Relaxed structures from a DFT study of B on Ga's site next to interstitial Ga in GaN (P63mc)

They can include metastable forms and reference structures, such as a clean host or a free molecule. Learned potentials proposed many of the starting structures, and made any amorphous part.

A periodic cell (BGa150N150, net moment 1 μB), relaxed in DD-r2SCAN (18.4% exact exchange):
301
Lattice="15.8551 0 0 -7.9275 13.7309 0 0 0 15.4707" pbc="T T T"
Ga 3.171 1.83 -0.001
Ga 6.338 1.828 0.006
Ga 4.752 4.579 0.003
Ga 0.003 7.325 0.003
Ga 3.169 7.324 0.002
Ga 6.336 7.327 0.008
Ga -4.757 10.074 0.006
Ga -1.584 10.071 0.006
Ga 1.585 10.069 0.002
Ga 4.754 10.07 0.002
Ga 7.923 10.072 0.003
Ga -6.342 12.816 -0.001
Ga -3.172 12.816 0.002
Ga -0.001 12.813 0.006
Ga 3.171 12.812 0.003
N 0.005 1.828 1.935
N 3.174 1.829 1.943
N 6.343 1.829 1.948
N 9.513 1.818 1.921
N 12.69 1.804 1.905
N -1.56 4.585 1.905
N 1.592 4.579 1.939
N 4.755 4.579 1.945
N 7.916 4.582 1.924
N 11.104 4.574 1.923
N -3.16 7.329 1.921
N 0.002 7.324 1.947
N 3.17 7.324 1.946
N 9.502 7.33 1.924
N -4.755 10.069 1.948
N -1.584 10.07 1.95
N 1.585 10.069 1.946
N 4.755 10.069 1.946
N 7.924 10.069 1.945
N -6.339 12.814 1.943
N -3.17 12.815 1.946
N 0 12.814 1.95
N 3.171 12.813 1.947
N 6.344 12.809 1.939
N 6.338 7.325 1.95
Ga 12.722 3.639 2.488
Ga 9.496 3.651 2.519
Ga 11.098 6.428 2.519
Ga 1.589 0.913 2.575
Ga 4.757 0.914 2.58
Ga 7.93 0.915 2.578
Ga 11.101 0.917 2.567
Ga 14.276 0.909 2.565
Ga 0.009 3.659 2.565
Ga 3.173 3.66 2.574
Ga 6.339 3.662 2.574
Ga -1.586 6.405 2.567
Ga 1.586 6.407 2.578
Ga 4.754 6.409 2.581
Ga 7.927 6.408 2.573
Ga -3.169 9.152 2.578
Ga 0.001 9.153 2.58
Ga 3.17 9.154 2.579
Ga 6.34 9.155 2.581
Ga 9.511 9.156 2.574
Ga -4.755 11.9 2.58
Ga -1.585 11.9 2.58
Ga 1.587 11.899 2.58
Ga 4.757 11.9 2.578
Ga 7.93 11.899 2.574
N 12.764 3.615 4.394
N 1.595 0.91 4.519
N 4.76 0.913 4.524
N 7.932 0.917 4.526
N 11.1 0.925 4.52
N 14.287 0.901 4.508
N 9.484 3.65 4.451
N 0.021 3.654 4.508
N 3.175 3.658 4.516
N 6.337 3.66 4.516
N -1.593 6.402 4.52
N 1.583 6.408 4.523
N 4.755 6.41 4.525
N 7.929 6.407 4.523
N 11.094 6.438 4.451
N -3.17 9.149 4.526
N 0 9.151 4.524
N 3.169 9.155 4.523
N 6.339 9.154 4.525
N 9.512 9.159 4.516
N -4.753 11.898 4.524
N -1.584 11.899 4.524
N 1.588 11.901 4.524
N 4.755 11.902 4.523
N 7.933 11.898 4.516
Ga 11.141 4.552 4.892
Ga 0.009 1.825 5.147
Ga 9.516 1.849 5.15
Ga 12.705 1.826 5.131
Ga -1.571 4.561 5.131
Ga 1.594 4.575 5.149
Ga 4.754 4.578 5.15
Ga 7.927 4.572 5.147
Ga -3.186 7.312 5.15
Ga 9.516 7.326 5.147
Ga 7.925 10.071 5.15
Ga 6.348 12.809 5.149
Ga 3.175 1.83 5.154
Ga 6.343 1.832 5.155
Ga -0.006 7.319 5.156
Ga 3.168 7.325 5.156
Ga 6.342 7.323 5.16
Ga -4.757 10.067 5.155
Ga -1.585 10.067 5.152
Ga 1.585 10.069 5.157
Ga 4.753 10.071 5.156
Ga -6.339 12.812 5.154
Ga -3.169 12.814 5.156
Ga 0.002 12.815 5.152
Ga 3.172 12.823 5.156
B 11.358 4.427 6.866
N 12.741 1.737 7.082
N 0.019 1.82 7.097
N 3.177 1.829 7.1
N 6.337 1.827 7.105
N 9.502 1.844 7.11
N -1.476 4.575 7.082
N 1.613 4.583 7.093
N 4.721 4.587 7.093
N 7.817 4.578 7.092
N -3.188 7.325 7.11
N -0.011 7.324 7.102
N 3.163 7.33 7.101
N 6.333 7.328 7.106
N 9.456 7.418 7.092
N -4.756 10.076 7.105
N -1.58 10.073 7.097
N 1.582 10.071 7.101
N 4.746 10.072 7.101
N 7.901 10.094 7.093
N -6.338 12.811 7.1
N -3.168 12.814 7.101
N -0.001 12.808 7.097
N 3.164 12.824 7.102
N 6.35 12.788 7.093
Ga 1.6 0.907 7.733
Ga 4.755 0.909 7.737
Ga 7.914 0.891 7.737
Ga 11.107 0.926 7.741
Ga 14.312 0.863 7.736
Ga 0.066 3.65 7.736
Ga 3.168 3.659 7.737
Ga 6.265 3.66 7.738
Ga -1.591 6.395 7.741
Ga 1.582 6.41 7.731
Ga 4.747 6.414 7.733
Ga 7.924 6.409 7.74
Ga -3.157 9.178 7.737
Ga 0.001 9.153 7.735
Ga 3.166 9.157 7.735
Ga 6.331 9.159 7.733
Ga 9.476 9.222 7.738
Ga -4.752 11.905 7.737
Ga -1.585 11.9 7.735
Ga 1.587 11.899 7.735
Ga 4.752 11.902 7.731
Ga 7.928 11.904 7.737
Ga 12.914 3.528 7.764
N 10.561 4.887 7.801
Ga 9.223 3.575 7.896
Ga 11.028 6.702 7.896
N 1.587 0.914 9.678
N 4.752 0.913 9.681
N 7.914 0.898 9.682
N 11.093 0.916 9.686
N 14.273 0.911 9.681
N 12.707 3.648 9.689
N 0.005 3.661 9.681
N 3.162 3.659 9.681
N 6.313 3.661 9.686
N -1.589 6.412 9.686
N 1.584 6.408 9.677
N 4.751 6.409 9.68
N 7.928 6.407 9.691
N -3.163 9.174 9.682
N -0.001 9.156 9.68
N 3.168 9.155 9.68
N 6.338 9.158 9.68
N 9.499 9.18 9.686
N -4.757 11.905 9.681
N -1.588 11.902 9.679
N 1.583 11.899 9.68
N 4.756 11.901 9.677
N 7.925 11.908 9.681
N 9.415 3.596 9.806
N 11.106 6.525 9.806
Ga 11.063 4.597 10.2
Ga 0.002 1.829 10.312
Ga 3.169 1.83 10.316
Ga 6.335 1.829 10.318
Ga 12.683 1.824 10.325
Ga -1.58 4.581 10.325
Ga 1.584 4.58 10.317
Ga 4.737 4.58 10.322
Ga 0.003 7.325 10.311
Ga 3.167 7.326 10.313
Ga 6.334 7.327 10.312
Ga -4.758 10.076 10.318
Ga -1.58 10.079 10.318
Ga 1.585 10.07 10.315
Ga 4.752 10.071 10.313
Ga 7.915 10.084 10.322
Ga -6.343 12.817 10.316
Ga -3.172 12.816 10.317
Ga -0.006 12.806 10.318
Ga 3.171 12.811 10.311
Ga 6.339 12.815 10.317
Ga 9.495 1.783 10.368
Ga 7.876 4.586 10.37
Ga -3.139 7.362 10.368
Ga 9.479 7.363 10.37
N 11.09 4.581 12.207
N 0.002 1.83 12.254
N 3.17 1.831 12.259
N 6.339 1.83 12.262
N 9.508 1.81 12.296
N 12.682 1.825 12.263
N -1.582 4.581 12.263
N 1.585 4.58 12.259
N 4.748 4.579 12.264
N 7.904 4.587 12.297
N -3.156 7.338 12.296
N 0.004 7.327 12.255
N 3.168 7.326 12.258
N 6.332 7.329 12.258
N 9.492 7.338 12.297
N -4.758 10.072 12.262
N -1.584 10.073 12.262
N 1.584 10.07 12.26
N 4.753 10.07 12.258
N 7.921 10.075 12.264
N -6.343 12.816 12.259
N -3.171 12.816 12.261
N -0.003 12.812 12.262
N 3.17 12.809 12.255
N 6.339 12.814 12.259
Ga 1.585 0.915 12.892
Ga 4.753 0.915 12.895
Ga 7.916 0.907 12.907
Ga 11.101 0.904 12.898
Ga 14.272 0.915 12.887
Ga 0.001 3.659 12.887
Ga 3.166 3.661 12.895
Ga 6.326 3.657 12.906
Ga 9.515 3.666 12.868
Ga 12.668 3.67 12.864
Ga -1.575 6.411 12.898
Ga 1.585 6.41 12.893
Ga 4.751 6.411 12.895
Ga 7.91 6.418 12.912
Ga 11.096 6.404 12.868
Ga -3.17 9.167 12.907
Ga 0 9.155 12.895
Ga 3.169 9.155 12.893
Ga 6.337 9.157 12.895
Ga 9.509 9.169 12.906
Ga -4.758 11.903 12.895
Ga -1.587 11.901 12.898
Ga 1.584 11.899 12.895
Ga 4.754 11.899 12.893
Ga 7.925 11.904 12.895
N 1.588 0.914 14.834
N 4.755 0.914 14.838
N 7.919 0.91 14.844
N 11.098 0.906 14.833
N 14.277 0.911 14.826
N 0.008 3.657 14.826
N 3.17 3.661 14.838
N 6.332 3.657 14.844
N 9.51 3.661 14.822
N 12.684 3.661 14.816
N -1.578 6.413 14.833
N 1.586 6.409 14.836
N 4.754 6.409 14.839
N 7.917 6.414 14.845
N 11.097 6.41 14.822
N -3.171 9.164 14.844
N 0 9.155 14.839
N 3.17 9.155 14.838
N 6.339 9.155 14.839
N 9.512 9.165 14.844
N -4.756 11.902 14.838
N -1.586 11.9 14.842
N 1.584 11.9 14.839
N 4.755 11.899 14.836
N 7.928 11.901 14.838
Ga 12.686 1.822 15.44
Ga -1.577 4.579 15.44
Ga 11.097 4.577 15.446
Ga 0.003 1.829 15.463
Ga 9.512 1.826 15.45
Ga 1.586 4.578 15.468
Ga 7.921 4.578 15.454
Ga -3.168 7.326 15.45
Ga 9.509 7.328 15.454
Ga 6.342 12.814 15.468

A periodic cell (BGa150N150, charge +1), relaxed in r2SCAN:
301
Lattice="15.919 0 0 -7.9595 13.7863 0 0 0 15.5531" pbc="T T T"
Ga -0.01 1.834 0
Ga 3.178 1.837 0.004
Ga 6.37 1.839 0.001
Ga 9.549 1.839 0
Ga 12.733 1.839 -0.001
Ga 1.628 4.516 0.008
Ga 7.966 4.592 0
Ga 11.141 4.596 0
Ga 0.072 7.087 0.039
Ga 9.552 7.35 0.001
Ga -3.191 7.368 0.015
Ga -4.869 10.127 0.016
Ga 4.862 10.118 0.008
Ga 7.957 10.115 0.004
Ga 1.857 10.18 0.039
Ga -6.391 12.881 0.005
Ga -3.245 12.939 0.016
Ga -0.017 12.865 0.015
Ga 6.366 12.877 0
Ga -1.932 10.306 0.165
N -1.595 4.602 1.948
N 0.001 7.354 1.941
N 3.186 7.351 1.947
N 1.591 10.108 1.941
N 3.176 12.866 1.948
N -0.008 1.842 1.952
N 3.174 1.844 1.957
N 6.363 1.838 1.955
N 9.549 1.838 1.952
N 12.731 1.84 1.95
N 1.59 4.591 1.958
N 4.776 4.593 1.951
N 7.96 4.595 1.953
N 11.142 4.597 1.952
N -3.188 7.365 1.964
N 6.37 7.354 1.951
N 9.549 7.356 1.955
N -4.805 10.12 1.968
N 4.778 10.113 1.958
N 7.95 10.115 1.956
N -6.382 12.875 1.958
N -3.207 12.887 1.968
N -0.012 12.864 1.964
N 6.36 12.872 1.952
N -1.673 10.156 2.065
Ga 1.583 0.925 2.598
Ga 4.765 0.937 2.607
Ga 7.957 0.927 2.596
Ga 11.14 0.923 2.593
Ga 14.322 0.922 2.594
Ga -0.005 3.675 2.594
Ga 3.187 3.677 2.601
Ga 6.369 3.677 2.594
Ga 9.55 3.677 2.594
Ga 12.73 3.677 2.593
Ga -1.607 6.434 2.602
Ga 1.607 6.428 2.604
Ga 4.784 6.429 2.589
Ga 7.96 6.431 2.594
Ga 11.135 6.431 2.596
Ga -0.032 9.209 2.574
Ga 3.196 9.18 2.604
Ga 6.369 9.188 2.6
Ga 9.53 9.191 2.607
Ga -4.795 11.959 2.609
Ga 1.584 11.96 2.602
Ga 4.774 11.953 2.594
Ga 7.95 11.952 2.598
Ga -3.242 9.187 2.651
Ga -1.618 12 2.651
N 1.588 0.923 4.549
N 7.958 0.922 4.547
N 11.14 0.92 4.543
N 14.323 0.921 4.544
N -0.004 3.678 4.543
N 3.184 3.679 4.548
N 6.368 3.677 4.546
N 9.551 3.676 4.545
N 12.733 3.678 4.543
N -1.595 6.438 4.547
N 1.589 6.436 4.546
N 4.777 6.433 4.54
N 7.959 6.433 4.546
N 11.139 6.433 4.547
N -0.009 9.196 4.527
N 3.181 9.191 4.546
N 6.365 9.189 4.548
N 1.586 11.948 4.547
N 7.954 11.949 4.549
N 4.772 11.95 4.543
N 4.771 0.926 4.555
N -3.204 9.189 4.585
N 9.543 9.191 4.555
N -4.783 11.952 4.559
N -1.6 11.966 4.585
Ga -0.005 1.839 5.185
Ga 3.178 1.842 5.191
Ga 6.366 1.841 5.19
Ga 9.55 1.841 5.186
Ga 12.733 1.839 5.184
Ga -1.595 4.593 5.182
Ga 1.589 4.592 5.182
Ga 4.778 4.595 5.186
Ga 7.959 4.595 5.186
Ga 11.14 4.595 5.186
Ga -3.194 7.347 5.197
Ga 3.189 7.349 5.18
Ga -0.003 7.357 5.181
Ga 6.368 7.351 5.185
Ga 9.548 7.352 5.19
Ga -4.794 10.117 5.206
Ga -1.601 10.115 5.188
Ga 1.586 10.109 5.181
Ga 4.777 10.113 5.182
Ga 7.954 10.112 5.191
Ga -6.376 12.872 5.191
Ga -3.199 12.879 5.206
Ga 0 12.878 5.197
Ga 3.184 12.87 5.182
Ga 6.364 12.87 5.185
N -0.002 1.838 7.136
N 3.183 1.837 7.141
N 6.368 1.838 7.141
N 9.551 1.838 7.138
N 12.734 1.838 7.135
N -1.593 4.592 7.132
N 1.592 4.59 7.131
N 4.778 4.594 7.137
N 7.96 4.595 7.138
N 11.143 4.596 7.138
N 3.19 7.349 7.126
N -3.188 7.351 7.144
N 0 7.353 7.136
N 6.37 7.351 7.137
N 9.552 7.352 7.141
N -1.591 10.109 7.143
N 1.592 10.109 7.136
N 4.78 10.112 7.131
N 7.96 10.111 7.141
N -6.371 12.869 7.141
N -0.001 12.871 7.144
N 3.186 12.87 7.132
N 6.367 12.869 7.136
N -4.78 10.113 7.153
N -3.189 12.869 7.153
Ga 1.589 0.92 7.777
Ga 4.775 0.922 7.783
Ga 7.96 0.923 7.781
Ga 11.143 0.921 7.774
Ga 14.326 0.92 7.775
Ga -0.001 3.674 7.772
Ga 3.186 3.674 7.773
Ga 6.37 3.676 7.777
Ga 9.552 3.676 7.777
Ga 12.733 3.675 7.774
Ga -1.598 6.427 7.763
Ga 1.601 6.427 7.756
Ga 4.781 6.43 7.775
Ga 7.961 6.431 7.777
Ga 11.14 6.431 7.781
Ga -3.188 9.19 7.776
Ga 0 9.191 7.774
Ga 3.194 9.186 7.756
Ga 6.37 9.189 7.773
Ga 9.548 9.189 7.783
Ga 4.777 11.949 7.772
Ga 7.957 11.95 7.777
Ga -4.782 11.951 7.786
Ga -1.594 11.952 7.776
Ga 1.594 11.957 7.763
N 1.592 0.918 9.729
N 4.779 0.917 9.734
N 7.961 0.917 9.734
N 11.145 0.921 9.727
N 14.327 0.919 9.727
N 0.001 3.674 9.724
N 3.191 3.67 9.725
N 6.372 3.673 9.73
N 9.554 3.675 9.73
N 12.734 3.674 9.727
N -1.603 6.422 9.712
N 1.612 6.418 9.706
N 4.783 6.429 9.728
N 7.964 6.431 9.73
N 11.145 6.433 9.734
N -3.184 9.19 9.732
N 0.01 9.185 9.743
N 3.207 9.181 9.706
N 6.377 9.187 9.725
N 9.555 9.189 9.734
N -4.777 11.948 9.737
N -1.591 11.949 9.732
N 4.778 11.948 9.724
N 7.96 11.949 9.729
N 1.596 11.963 9.712
Ga 0.007 7.306 10.301
Ga -1.602 10.115 10.347
Ga 1.635 10.127 10.301
Ga 0 1.835 10.365
Ga 3.185 1.833 10.365
Ga 6.37 1.837 10.37
Ga 9.553 1.838 10.368
Ga 12.736 1.837 10.364
Ga -1.593 4.585 10.361
Ga 1.599 4.581 10.357
Ga 4.781 4.591 10.365
Ga 7.962 4.593 10.367
Ga 11.144 4.594 10.368
Ga 3.193 7.347 10.358
Ga -3.184 7.351 10.367
Ga 6.374 7.35 10.365
Ga 9.553 7.351 10.37
Ga -4.778 10.112 10.371
Ga 4.792 10.11 10.357
Ga 7.964 10.111 10.365
Ga -6.37 12.868 10.37
Ga -3.187 12.868 10.371
Ga 0.001 12.867 10.367
Ga 3.192 12.873 10.361
Ga 6.37 12.868 10.365
N 0 1.835 12.318
N 3.185 1.828 12.316
N 6.371 1.832 12.324
N 9.552 1.835 12.322
N 12.736 1.837 12.318
N -1.59 4.588 12.318
N 1.601 4.575 12.31
N 4.782 4.589 12.318
N 7.964 4.593 12.32
N 11.146 4.596 12.322
N 0.013 7.286 12.251
N 3.19 7.349 12.319
N 6.376 7.35 12.319
N -3.176 7.358 12.328
N 9.558 7.352 12.324
N -4.769 10.113 12.325
N -1.57 10.097 12.333
N 1.656 10.131 12.251
N 4.798 10.112 12.31
N 7.968 10.113 12.316
N -6.369 12.868 12.323
N -3.184 12.86 12.325
N -0.001 12.858 12.328
N 3.19 12.869 12.318
N 6.37 12.869 12.318
Ga 0.077 9.146 12.64
Ga -1.591 6.424 12.937
Ga 1.615 6.403 12.946
Ga 3.221 9.186 12.946
Ga 1.6 11.952 12.937
Ga 1.591 0.919 12.959
Ga 4.776 0.918 12.956
Ga 7.962 0.917 12.963
Ga 11.146 0.922 12.954
Ga 14.327 0.919 12.956
Ga 0.004 3.669 12.954
Ga 3.195 3.662 12.952
Ga 6.375 3.672 12.959
Ga 9.554 3.675 12.959
Ga 12.734 3.672 12.954
Ga 4.79 6.425 12.955
Ga 7.967 6.429 12.959
Ga 11.146 6.432 12.963
Ga -3.189 9.193 12.973
Ga 6.385 9.188 12.952
Ga 9.552 9.19 12.956
Ga 4.784 11.948 12.954
Ga 7.959 11.949 12.959
Ga -4.782 11.951 12.965
Ga -1.596 11.951 12.973
N 0.663 8.808 14.573
N 1.584 0.926 14.914
N 7.962 0.909 14.918
N 11.142 0.925 14.908
N 14.321 0.922 14.91
N 4.765 0.952 14.908
N -0.002 3.672 14.912
N 3.211 3.651 14.905
N 6.38 3.671 14.912
N 9.555 3.674 14.912
N 12.729 3.674 14.908
N 1.668 6.323 14.907
N -1.588 6.436 14.903
N 4.801 6.419 14.908
N 7.971 6.425 14.912
N 11.153 6.436 14.918
N -3.299 9.206 14.928
N 3.318 9.18 14.907
N 6.403 9.18 14.905
N 9.518 9.183 14.908
N 1.592 11.943 14.903
N -4.801 11.962 14.923
N -1.663 12.04 14.928
N 4.778 11.951 14.912
N 7.95 11.951 14.914
B -0.356 9.397 15.06
Ga -1.605 4.572 15.549
Ga 3.221 7.331 15.547
Ga 3.198 12.89 15.549
Ga 4.791 4.583 15.551
Ga 6.385 7.345 15.551

A periodic cell (BGa150N150, net moment 1 μB), relaxed in r2SCAN:
301
Lattice="15.919 0 0 -7.9595 13.7863 0 0 0 15.5531" pbc="T T T"
Ga 3.184 1.837 0
Ga 6.364 1.835 0.007
Ga 4.772 4.597 0.004
Ga 0.003 7.354 0.004
Ga 3.182 7.354 0.003
Ga 6.361 7.356 0.009
Ga -4.776 10.114 0.007
Ga -1.59 10.111 0.007
Ga 1.591 10.11 0.002
Ga 4.774 10.11 0.003
Ga 7.956 10.112 0.004
Ga -6.367 12.867 0
Ga -3.184 12.867 0.003
Ga -0.001 12.865 0.007
Ga 3.184 12.864 0.004
N 0.005 1.835 1.944
N 9.551 1.826 1.931
N 12.741 1.812 1.914
N -1.566 4.603 1.914
N 1.599 4.597 1.948
N 7.948 4.601 1.934
N 11.149 4.592 1.932
N -3.173 7.358 1.931
N 9.541 7.359 1.934
N 6.369 12.86 1.948
N 3.187 1.836 1.952
N 6.368 1.836 1.958
N 4.774 4.598 1.954
N 0.002 7.354 1.956
N 3.183 7.354 1.955
N 6.364 7.354 1.96
N -4.774 10.11 1.958
N -1.59 10.11 1.959
N 1.591 10.11 1.955
N 4.774 10.11 1.955
N 7.957 10.11 1.954
N -6.365 12.865 1.952
N -3.183 12.866 1.956
N 0 12.865 1.959
N 3.184 12.864 1.956
Ga 9.535 3.667 2.536
Ga 12.774 3.654 2.503
Ga 11.143 6.452 2.536
Ga 1.595 0.917 2.589
Ga 4.777 0.918 2.594
Ga 7.962 0.918 2.593
Ga 11.146 0.921 2.582
Ga 14.334 0.912 2.58
Ga 0.009 3.674 2.58
Ga 3.186 3.675 2.589
Ga 6.365 3.676 2.588
Ga -1.592 6.431 2.582
Ga 1.592 6.433 2.593
Ga 4.774 6.435 2.595
Ga 7.959 6.434 2.588
Ga -3.182 9.189 2.593
Ga 0.001 9.19 2.595
Ga 3.183 9.191 2.593
Ga 6.365 9.192 2.595
Ga 9.55 9.193 2.588
Ga -4.774 11.947 2.594
Ga -1.592 11.948 2.595
Ga 1.593 11.947 2.595
Ga 4.776 11.948 2.593
Ga 7.962 11.947 2.589
N 12.816 3.63 4.418
N 1.601 0.914 4.542
N 4.779 0.916 4.547
N 7.964 0.921 4.549
N 11.144 0.928 4.543
N 14.345 0.904 4.53
N 0.022 3.668 4.53
N 3.188 3.672 4.539
N 6.363 3.675 4.539
N 9.524 3.665 4.477
N -1.599 6.428 4.543
N 1.59 6.433 4.546
N 4.774 6.436 4.548
N 7.961 6.433 4.547
N 11.139 6.463 4.477
N -3.183 9.186 4.549
N 0 9.188 4.548
N 3.182 9.192 4.546
N 6.365 9.191 4.548
N 9.55 9.196 4.539
N -4.772 11.946 4.547
N -1.59 11.947 4.547
N 1.594 11.949 4.548
N 4.775 11.95 4.546
N 7.965 11.946 4.539
Ga 11.188 4.569 4.93
Ga 0.009 1.833 5.175
Ga 3.188 1.837 5.182
Ga 6.369 1.839 5.183
Ga 12.757 1.833 5.159
Ga 9.554 1.856 5.178
Ga -1.577 4.579 5.159
Ga 1.6 4.593 5.177
Ga 4.773 4.596 5.178
Ga 7.958 4.591 5.175
Ga -3.198 7.341 5.178
Ga -0.006 7.348 5.185
Ga 3.181 7.355 5.185
Ga 6.367 7.353 5.189
Ga 9.554 7.356 5.175
Ga -4.776 10.108 5.183
Ga -1.591 10.108 5.18
Ga 1.591 10.11 5.185
Ga 4.772 10.111 5.185
Ga 7.957 10.112 5.178
Ga -6.365 12.864 5.182
Ga -3.182 12.866 5.184
Ga 0.002 12.867 5.18
Ga 3.184 12.875 5.185
Ga 6.373 12.86 5.177
B 11.407 4.443 6.909
N 12.793 1.742 7.118
N 0.019 1.827 7.134
N 3.19 1.836 7.137
N 6.362 1.834 7.141
N 9.541 1.852 7.147
N -1.48 4.594 7.118
N 1.619 4.602 7.129
N 4.739 4.606 7.13
N 7.844 4.597 7.128
N -3.201 7.355 7.147
N -0.011 7.354 7.139
N 3.175 7.36 7.137
N 6.358 7.358 7.143
N 9.492 7.451 7.128
N -4.775 10.117 7.141
N -1.586 10.114 7.134
N 1.588 10.112 7.138
N 4.765 10.113 7.137
N 7.932 10.136 7.13
N 6.376 12.84 7.129
N -6.363 12.863 7.137
N -3.181 12.865 7.138
N -0.001 12.86 7.134
N 3.177 12.876 7.139
Ga 1.606 0.911 7.775
Ga 4.774 0.912 7.779
Ga 7.946 0.895 7.779
Ga 11.152 0.93 7.783
Ga 14.37 0.867 7.779
Ga 12.964 3.544 7.803
Ga 0.066 3.665 7.779
Ga 3.18 3.673 7.779
Ga 6.288 3.674 7.78
N 10.589 4.915 7.829
Ga -1.597 6.421 7.783
Ga 1.588 6.436 7.773
Ga 4.765 6.44 7.776
Ga 7.955 6.436 7.782
Ga -3.17 9.215 7.779
Ga 0.001 9.19 7.777
Ga 3.178 9.194 7.777
Ga 6.357 9.196 7.776
Ga 9.513 9.261 7.78
Ga -1.591 11.948 7.778
Ga 1.593 11.947 7.777
Ga -4.771 11.953 7.779
Ga 4.771 11.95 7.773
Ga 7.96 11.952 7.779
Ga 9.256 3.59 7.938
Ga 11.071 6.732 7.938
N 1.594 0.918 9.729
N 4.771 0.917 9.732
N 7.946 0.902 9.733
N 11.138 0.92 9.736
N 14.331 0.914 9.731
N 0.006 3.675 9.731
N 3.175 3.674 9.732
N 6.338 3.675 9.736
N 12.759 3.663 9.739
N -1.596 6.438 9.736
N 1.591 6.434 9.727
N 4.77 6.434 9.73
N 7.96 6.433 9.741
N -3.176 9.211 9.733
N -0.001 9.193 9.731
N 3.181 9.192 9.73
N 6.364 9.195 9.73
N 9.537 9.217 9.736
N -1.595 11.95 9.729
N 1.589 11.947 9.731
N 4.775 11.949 9.727
N -4.776 11.953 9.732
N 7.957 11.956 9.732
N 9.454 3.611 9.855
N 11.151 6.55 9.855
Ga 11.109 4.615 10.255
Ga 0.002 1.837 10.368
Ga 3.182 1.837 10.372
Ga 6.361 1.836 10.374
Ga 9.534 1.79 10.424
Ga 12.734 1.831 10.381
Ga -1.587 4.599 10.381
Ga 1.591 4.598 10.373
Ga 4.757 4.599 10.378
Ga 7.908 4.605 10.425
Ga -3.151 7.392 10.424
Ga 0.003 7.354 10.367
Ga 3.18 7.355 10.369
Ga 6.36 7.357 10.368
Ga 9.517 7.392 10.425
Ga -4.778 10.117 10.374
Ga -1.586 10.119 10.374
Ga 1.591 10.11 10.371
Ga 4.771 10.111 10.369
Ga 7.947 10.125 10.378
Ga -6.368 12.869 10.372
Ga -3.185 12.868 10.373
Ga -0.006 12.857 10.374
Ga 3.184 12.863 10.367
Ga 6.365 12.867 10.373
N 0.002 1.837 12.319
N 3.183 1.839 12.324
N 6.365 1.837 12.326
N 12.733 1.833 12.327
N -1.589 4.6 12.327
N 1.591 4.598 12.323
N 4.767 4.598 12.328
N 11.135 4.6 12.269
N 0.005 7.356 12.32
N 3.181 7.355 12.322
N 6.358 7.358 12.322
N -4.777 10.113 12.326
N -1.59 10.114 12.326
N 1.59 10.111 12.324
N 4.772 10.111 12.322
N 7.953 10.116 12.328
N -6.369 12.867 12.324
N -3.184 12.867 12.325
N -0.003 12.864 12.326
N 3.183 12.861 12.32
N 6.365 12.866 12.323
N 9.547 1.818 12.36
N 7.936 4.606 12.36
N -3.169 7.367 12.36
N 9.531 7.367 12.36
Ga 9.554 3.681 12.938
Ga 12.72 3.685 12.933
Ga 11.141 6.429 12.938
Ga 1.592 0.919 12.961
Ga 4.773 0.918 12.964
Ga 7.949 0.911 12.976
Ga 11.145 0.908 12.967
Ga 14.329 0.919 12.957
Ga 0.001 3.674 12.957
Ga 3.179 3.676 12.965
Ga 6.352 3.672 12.976
Ga -1.581 6.437 12.967
Ga 1.592 6.436 12.962
Ga 4.77 6.437 12.964
Ga 7.942 6.444 12.981
Ga -3.183 9.204 12.976
Ga 0 9.192 12.964
Ga 3.182 9.192 12.963
Ga 6.362 9.194 12.964
Ga 9.547 9.206 12.976
Ga -1.593 11.948 12.968
Ga 1.591 11.947 12.964
Ga 4.774 11.947 12.962
Ga -4.777 11.951 12.964
Ga 7.957 11.952 12.965
N 1.594 0.917 14.912
N 4.774 0.918 14.916
N 7.951 0.914 14.922
N 11.143 0.91 14.911
N 14.334 0.914 14.904
N 0.008 3.672 14.904
N 3.183 3.675 14.916
N 6.358 3.672 14.922
N 9.549 3.676 14.9
N 12.736 3.676 14.894
N -1.584 6.438 14.911
N 1.592 6.435 14.914
N 4.773 6.435 14.917
N 7.949 6.439 14.923
N 11.142 6.436 14.9
N -3.184 9.2 14.922
N 0 9.192 14.917
N 3.183 9.191 14.916
N 6.365 9.192 14.917
N 9.551 9.201 14.922
N -4.775 11.95 14.916
N -1.592 11.948 14.92
N 1.591 11.948 14.917
N 4.774 11.947 14.914
N 7.96 11.949 14.916
Ga 0.003 1.836 15.546
Ga 9.551 1.834 15.534
Ga 12.738 1.83 15.524
Ga -1.584 4.597 15.524
Ga 7.954 4.596 15.538
Ga 11.142 4.596 15.529
Ga -3.181 7.355 15.534
Ga 9.547 7.357 15.538
Ga 1.593 4.596 15.551
Ga 6.367 12.866 15.551
